monolayer SnSe2 on Sn(101) was studied in r²SCAN+rVV10 with HSE06 band edges (remark: this method failed a lab check: a barrier's change between two contacts, against spectra), where its Schottky barrier Φn equals 0.053 eV and its Schottky barrier Φp equals 1.382 eV.